Compound  Symmetry  System  Theory  Remark  Result
α-arsenic telluride  -  interstitial tungsten  HSE  this charge state isn't settled  d_min(W–Te), q = +4 2.50 angstrom; d_min(W–Te), q = +3 2.49 angstrom; d_min(W–As), q = +1 2.55 angstrom; d_min(W–As), q = 0 2.56 angstrom
a-HfO2 functionalized with OH at 6.7 groups/nm²  -  surface Hf atom (bonded to 6 O, and to As of the adsorbate; 3.3 Å below the adsorbate-free surface's top heavy atom) beside intact adsorbed AsH3, surface concentration Γ = 0.84 nm⁻²  r²SCAN ΔSCF on r²SCAN+rVV10 geometries  its lab check passed, but had no case like this; one small patch, and a learned potential made the glass; less sure for a transition metal in a compound  Hf 4f7/2 CLS relative to the substrate component 0.24 eV; initial-state part of BE(Hf 4f7/2) − BE(substrate Hf 4f7/2) 0.19 eV; final-state contribution to the Hf 4f7/2 core-level shift relative to the substrate peak 0.05 eV
antipolar orthorhombic (Pbca) HfO2 with Zr on 50% of the cation sites, with the dopants filling adjacent cation planes in turn, normal to the polar phase's c axis  -  stress-free, Hf16Zr16O64 cell  r²SCAN+rVV10  -  effective CN of Zr 6.8; mean bond length at Zr sites 2.147 angstrom; effective CN of Hf 6.9; mean bond length at Hf sites 2.136 angstrom; effective CN of O 3.5; mean bond length at O sites 2.140 angstrom
m-HfO2 (P21/c) with 12.5 cat.% Si clustered on adjacent cation sites  -  Hf28Si4O64 cell at its equilibrium lattice parameters  r²SCAN+rVV10  the monoclinic phase is strongly distorted  average Born effective charge of Si 4.17 e; average Born effective charge of Hf 5.09 e; average Born effective charge of O -2.49 e
the gas-phase reaction [SiH2]2 → 2 SiH2  -  -  a collision-limit estimate on PBE0-D3(BJ)  not checked against measurements  upper limit of log10 k∞ (k∞ in s⁻¹) at 200 °C -14.0; upper limit of log10 k∞ (k∞ in s⁻¹) at 300 °C -8.6; upper limit of log10 k∞ (k∞ in s⁻¹) at 400 °C -4.8
short-circuited SrRuO3/BaTiO3/SrRuO3 (001) capacitor with a tetragonal P4mm film and SrO-terminated electrodes  -  17 cation planes thick, ending in TiO2, cubic perovskite SrRuO3 strained to fit the film, abrupt single-domain model, with Zr in place of all the outermost cations at its top interface, polarized away from the top interface  r²SCAN+rVV10  not checked against measurements; a band edge is near the Fermi level in r2SCAN+rVV10, so carriers may spill into the film  zero-field P_⊥ of the film-center structure 26.6 μC/cm2; electric displacement field at the center of the film 25.6 μC/cm2
H on O's site in a stack of amorphous HfO2 between Ti3AlC(001) electrodes  -  1.8 Å from the electrode's outer plane at interface 1, at a site bonded to 1 Al + 2 Hf, 7.2×10¹³ per cm²  GGA-PBEsol  one site in one model  number of electrons transferred from the defect to the electrode (Bader) 0.40; Bader charge of the H atom -0.74 e
rutile TiO2  -  (111) film clamped to the lattice of SnO2, space group Cc  r²SCAN+rVV10  not checked against measurements  ΔE_strain relative to the unstrained structure 141.8 meV per formula unit; average in-plane stress σ_avg (> 0 for tension) 12.3 GPa; in-plane film strain due to the basal lattice mismatch (positive if tensile) 3.56 %; c-parameter misfit strain imposed on the film plane (+ tensile, − compressive) 8.48 %
hydroxylated α-cristobalite SiO2(101) (single silanols, 4.9 OH/nm²)  -  Cl atom (in Cl4Mo; bonded to Mo; accepting 2 H bonds from O; one of 2 alike) of the adsorbed product of the step O-H* + MoCl5 → O-MoCl4* + HCl, surface concentration Γ = 0.61 nm⁻²  r²SCAN ΔSCF on r²SCAN+rVV10 geometries  its lab check passed, but had no case like this; the product may have lower forms  Cl 2p3/2 binding energy (referenced to the vacuum level of the adsorbate-free surface, calibrated to one measured line) 204.84 eV
ZrO2:(In,Ta) in the polar Pca2₁ phase, on 3.12% and 3.12% of cation sites respectively  -  fully relaxed, single Zr30InTaO64 SQS  r²SCAN  not checked against measurements  Hill-averaged bulk modulus 200 GPa; isotropic aggregate shear modulus, (G_V + G_R)/2 105 GPa
atomic nitrogen overlayer on the cobalt (0001) surface  -  periodic surface cell of 0.85 square nanometres  harmonic free energies on r²SCAN+rVV10//rev-vdW-DF2  not checked against measurements; rough, and ignores reactions  equilibrium adsorbate coverage at 200 °C, p(N2) = 10 Pa 0.0 per nm²; equilibrium adsorbate coverage at 300 °C, p(N2) = 10 Pa 0.0 per nm²; equilibrium adsorbate coverage at 400 °C, p(N2) = 10 Pa 0.0 per nm²
gas-phase electron-impact dissociative ionization e + IrI(CO)3 → IrI(CO)2⁺ + CO + 2e  -  -  PBE0-D3(BJ)//ωB97X-D3(BJ)  not checked against measurements  thermodynamic threshold (T = 0 K) 10.63 eV
calcium fluoride (CaF2)  Fm-3m  C1 (fluorite) structure, fully relaxed tensile deformation in the [110] direction  r²SCAN  not checked against measurements; in r2SCAN an instability sets in before the peak  critical engineering strain ε_c at peak tensile stress 25 %
cobalt monosilicide (CoSi)  P213  interstitial boron  r²SCAN  not checked against measurements; may not be converged with the cell's size  E_f − E_f,min for B sites, Co-rich limit bounded by zero native defect formation energy 2.72 eV; E_f − E_f,min for B sites, Si-rich limit bounded by zero native defect formation energy 1.04 eV; formation energy above that of the most favorable B site, for chemical potentials at the middle of their allowed range 1.88 eV
gaseous C2F6⁻  -  doublet, much stretched, anion of: hexafluoroethane  ωB97X-D3(BJ)  the ion is at best metastable  shortest C–F distance 1.344 angstrom; carbon–carbon distance 1.506 angstrom
gas-phase dissociation AlH2Me⁺ → AlHMe⁺ + H  -  -  ωB97M-V//ωB97X-D3(BJ)  not checked against measurements  ΔE_diss(0 K) 0.58 eV
adsorbate-free Cu(111)  -  surface Cu atom (bonded to H and 9 Cu, and to Si of the adsorbate; 0.1 Å above the adsorbate-free surface's top heavy atom; one of 2 alike) beside intact adsorbed SiH3Cl, surface concentration Γ = 1.14 nm⁻²  r²SCAN ΔSCF on r²SCAN+rVV10 geometries  its lab check passed, but had no case like this; at best metastable, as a reacted form is lower  Cu 2p3/2 binding energy (referenced to the Fermi level, calibrated to one measured line) 933.42 eV; Cu 2p3/2 CLS relative to the substrate component 0.62 eV; initial-state part of BE(Cu 2p3/2) − BE(substrate Cu 2p3/2) 0.87 eV; final-state contribution to the Cu 2p3/2 core-level shift relative to the substrate peak -0.25 eV
HfF4(100) + 1 HfF4 unit  -  reaction HfCl3* + F* + HCl(g) → HfCl4* + HF(g) at the added Hf atom (originally bonded to 6 F), in-plane supercell area: 1.52 nm2  rev-vdW-DF2//r²SCAN+rVV10  not checked against measurements; a state may be metastable  ΔE of ligand uptake 0.34 eV
Al7BN8  Cm  germanium dopant on a boron site, alloy with ordered site occupancies  DD-RSH-CAM  this method missed its lab check  (+/-) charge transition level above the VBM 4.57 eV; (+/-) charge transition level below the CBM 1.34 eV
reaction 2 Ni(EtCp)2(g) + 3 Al(CH3)3(g) → Ni2Al3(s) + 4 cyclo[C(CHCH3)CHCHCHCH](g) + 9/2 C2H4(g) + 13/2 H2(g)  -  -  rev-vdW-DF2  this method missed its lab check, putting depositions too far uphill  ZPE-uncorrected reaction energy (electronic energies only) 4.31 eV; Δ_rG at 200 °C, p_i = 1 bar for every gas -2.48 eV; Δ_rG at 300 °C, p_i = 1 bar for every gas -3.63 eV; Δ_rG at 400 °C, p_i = 1 bar for every gas -4.78 eV
Cl substituting for Si at the Σ9 (221)[1-10] symmetric tilt grain boundary in fluorite CoSi2  -  areal solute density 1/1.27 nm⁻²  GGA-PBEsol  not checked against measurements  minimum segregation energy over all sites, relative to a substitutional site in bulk CoSi2 (negative if bound) -0.92 eV
reaction RuOF4(g) + 3 CO(g) → Ru(s) + 2 CF2O(g) + CO2(g)  -  -  rev-vdW-DF2  this method missed its lab check, putting depositions too far uphill  ZPE-uncorrected reaction energy (electronic energies only) -5.48 eV; Δ_rG at 200 °C, p_i = 1 bar for every gas -4.40 eV; Δ_rG at 300 °C, p_i = 1 bar for every gas -4.21 eV; Δ_rG at 400 °C, p_i = 1 bar for every gas -4.02 eV
alpha-alumina  -  complex formed by a silicon dopant on an aluminum site and an aluminum vacancy defect, charge +1, spin 3/2, about C3 symmetry, nucleus: Al with 6 O at 1.84 to 1.99 Å, 1.87 Å from the atom with the most spin, mean of 3 alike  DD-PBE0 on HSE06 geometries  the ground state is unsure  quadrupole coupling constant C_Q(²⁷Al) -2.00 MHz; N↑ − N↓ in the atom's Voronoi cell -0.005 electrons
amorphous InGaZnO_x (In/Ga/Zn molar ratio 2/1/1)  -  O atom (bonded to 1 In, 1 Ga and 1 Zn; 2.49 Å from the defect) at an O vacancy holding one H (charge -1; as H on metal; the missing O was bonded to 2 In and 1 Ga; nearest metals Ga at 1.5 Å, In at 1.7 Å, In at 2.3 Å, Ga at 3.8 Å and In at 3.9 Å)  r²SCAN  not checked against measurements; a learned potential made the glass; metals trap two of the electrons, and in HSE06 such forms are almost never as stable as charge +1; without the cell's charged background, about 0.2 eV higher per unit of positive charge; with the core hole its sign may differ  initial-state contribution to the O 1s binding energy shift from the average over O atoms in the defect-free film -0.07 eV; initial-state O 1s core-level shift (CLS) from the same atom's binding energy in the pristine structure 0.06 eV
an isolated pair of neutral Zn and Tl atoms  -  lowest electronic state found, spin-unrestricted  scalar-relativistic Hartree-Fock  unlike r2SCAN's  net number of unpaired spins at a separation of 1 Å 3; net number of unpaired spins at a separation of 1.5 Å 3; net number of unpaired spins at a separation of 1.6 Å 3
initially bare RuAl(110), after adsorbing 12.0 N per nm²  -  reaction N(g) → N(surface), 1.00 nm² cell  r²SCAN+rVV10  this method missed its lab check; a rebuilt layer, which a real surface needn't reach; r2SCAN+rVV10's magnetism here may be an artefact  average reaction energy from zero to this coverage -5.37 eV
gaseous MoCp(OMe)2  -  name: (cyclopentadienyl)dimethoxomolybdenum  ωB97M-V//ωB97X-D3(BJ)  -  E_el(quartet) − E_el(doublet) 0.17 eV
Gd- and F-doped o-ZrO2 (Pca2₁), Gd on 3.12% of cation sites and F on 1.56% of anion sites  -  no applied stress, one quasirandom Zr31GdO63F supercell, single-domain homogeneous reversal by way of the T phase (P4_2/nmc)  GGA-PBEsol  the same calculation in r2SCAN+rVV10 missed its lab check; real films switch at far lower fields  forward-switching intrinsic E_c, from the steepest gradient of the energy–polarization path 10.0 MV/cm; backward-switching intrinsic E_c, from the steepest gradient of the energy–polarization path 10.0 MV/cm
zinc blende GaN with Sc on 12.5% of the cation sites  -  stress-free, one quasi-random Ga42Sc6N48 cell  r²SCAN+rVV10  -  average volume per cation 23.34 Å^3
rearranged form of hydroxylated hexagonal La2O3(0001), with OH, after replacing 10.0 OH per nm² by Br  -  reaction OH(surface) + HBr(g) → Br(surface) + H2O(g), 1.20 nm² cell  r²SCAN+rVV10  not checked against measurements; a rebuilt layer, which a real surface needn't reach  average reaction energy from zero to this coverage -0.79 eV; average reaction energy from 7.5 per nm² to this coverage -0.71 eV
180° domain wall parallel to (10-10) in ZnO (wurtzite, P6_3mc)  -  zigzag IDB*  HSE06 on r²SCAN+rVV10 geometries  not checked against measurements  domain wall formation energy (DWE) 144.2 mJ/m²; energy barrier for domain-wall motion by one step, per unit area 231.2 mJ/m²
free-standing (-101) slab of monoclinic (P21/c) ZrO2 with 8 cation layers  -  3 HCl(ads) per side per cell, cell area 35 Å²  r²SCAN+rVV10  not checked against measurements; sensitive to the arrangement of H; the k-mesh can miss a band edge  mean IE of the two faces 7.94 eV; depth of the conduction band minimum below the vacuum level, averaged over both faces 4.30 eV; calculated bandgap (counting any surface states) 3.6 eV